Calculated properties

1. MnRb2P2S6 in P2_1/c, monoclinic: r2SCAN+rVV10 energy separation to the next valence band of the same spin 0.00 eV
2. IrK2Cs2O6 in C2/m, monoclinic: r2SCAN meta-GGA energy separation to the next valence band of the same spin 0.38 eV
3. PuRbO3 in Pm-3m, cubic: r2SCAN meta-GGA energy separation to the next valence band of the same spin 0.32 eV
4. CuCmOTe in P4/nmm: r2SCAN meta-GGA energy separation to the next valence band of the same spin 0.00 eV
5. RuNi2Li3O6 in C2/m, monoclinic: r2SCAN+U energy separation to the next valence band of the same spin 0.12 eV
6. manganese(III) arsenate in Cmmm, orthorhombic: r2SCAN+U energy separation to the next valence band of the same spin 0.18 eV
7. CrScZnS4 in Imma, orthorhombic: r2SCAN meta-GGA energy separation to the next valence band of the same spin 0.01 eV
8. AlFeNa2Si4O12 in C2, monoclinic: r2SCAN+U energy separation to the next valence band of the same spin 0.10 eV
9. Fe-1212 (FeCu2YSr2O7) in Ima2, orthorhombic: r2SCAN+U energy separation to the next valence band of the same spin 0.00 eV
10. V2ZnO4 in P1, triclinic: r2SCAN+U energy separation to the next valence band of the same spin 0.06 eV
11. NiFeNbO4F2 in Pm: r2SCAN+U energy separation to the next valence band of the same spin 0.08 eV
12. VInF3 in Pm-3m, cubic: r2SCAN+U energy separation to the next valence band of the same spin 0.00 eV
13. U3RhRb2O12 in R-3m, rhombohedral: r2SCAN meta-GGA energy separation to the next valence band of the same spin 0.00 eV
14. Ag3OsCl2F6 in C2/m: r2SCAN meta-GGA energy separation to the next valence band of the same spin 0.00 eV
15. NpNa2GeTe4 in P2/m, monoclinic: r2SCAN+rVV10 energy separation to the next valence band of the same spin 0.00 eV
16. VSb3P6O24 in P1, triclinic: r2SCAN+U energy separation to the next valence band of the same spin 0.00 eV, energy separation between the spin-up and spin-down valence-band maxima 2.17 eV
17. gadolinium sesquisulfide in Pnma, orthorhombic: r2SCAN meta-GGA energy separation to the next valence band of the same spin 0.00 eV
18. praseodymium chromate(V) in I4_1/amd, tetragonal: r2SCAN+U energy separation to the next valence band of the same spin 2.24 eV
19. RuLaO4F in C2/m, monoclinic: r2SCAN meta-GGA energy separation to the next valence band of the same spin 0.09 eV
20. NiSeS in P2_13, cubic: r2SCAN meta-GGA energy separation to the next valence band of the same spin 0.03 eV
21. In2MnZnF6 in Fm-3m, cubic: r2SCAN+U energy separation to the next valence band of the same spin 0.00 eV
22. Cu2AgF8 in P2_1/c, monoclinic: r2SCAN meta-GGA energy separation to the next valence band of the same spin 0.00 eV
23. Fe3Na2Cl8 in R-3, rhombohedral: r2SCAN+U energy separation to the next valence band of the same spin 0.00 eV
24. RaPuO4(OH)·H2O in P-1, triclinic: r2SCAN meta-GGA energy separation to the next valence band of the same spin 0.00 eV, energy separation between the spin-up and spin-down valence-band maxima 0.01 eV
25. AmPa2O7 in R-3m, rhombohedral: r2SCAN meta-GGA energy separation to the next valence band of the same spin 0.18 eV
26. V3PdO9 in C2/c, monoclinic: r2SCAN meta-GGA energy separation to the next valence band of the same spin 0.17 eV
27. NpY3K3Se8 in R-3m, rhombohedral: r2SCAN+rVV10 energy separation to the next valence band of the same spin 0.02 eV
28. C12H12CoN8 in P2_1/c, monoclinic: r2SCAN+rVV10 energy separation to the next valence band of the same spin 0.00 eV
29. MnLiK2Cl5 in Cmc2_1, orthorhombic: r2SCAN+U+rVV10 energy separation to the next valence band of the same spin 0.00 eV
30. MnPtPaO6 in C2/c: r2SCAN meta-GGA energy separation to the next valence band of the same spin 0.44 eV
31. Bi2AgF8 in C2/m, monoclinic: r2SCAN meta-GGA energy separation to the next valence band of the same spin 0.05 eV
32. UBaNaCl6 in P-31c, trigonal: r2SCAN+U energy separation to the next valence band of the same spin 0.00 eV